Computed values

formula & space group & case & functional & volume [Å³ per atom] \\
\hline
Janus SnSSe & P3m1 & - & PET-MAD-S 1.6+D3(BJ) (machine-learned potential) & 24 \\
orthorhombic HgZn3S2Se2 & Amm2, #38 & +2% isotropic strain within the (010) plane & MACE-MPA-0+D3(BJ) (machine-learned potential) & 23 \\